DFT results

## K4Cd2PbSn (Amm2)
r2SCAN meta-GGA results
nearest neighbours (Cd–Sn): 2.79 Å
nearest neighbours (Cd–Pb): 2.85 Å
nearest neighbours (K–Sn): 3.74 Å
nearest neighbours (K–Pb): 3.75 Å

## Co₂AgF₆ (P-1, triclinic)
HSE06 hybrid DFT results
calculated least direct gap: 0.84 eV

## Al₅Mn₂ (P6₃/mmc, hexagonal)
r2SCAN meta-GGA results
magnetic moment: 0.0 μB/atom

## Ag3SiSe4 (Pmn21)
r2SCAN+rVV10 results
electrons per atom (filled shells, Ag 4d): 9.8
band centre from the Fermi level (filled shells, Ag 4d): -3.66 eV
electrons per atom (filled shells, Si 3p): 2.3
electrons per atom (filled shells, Se 4p): 4.6
band centre from the Fermi level (filled shells, Se 4p): -2.83 eV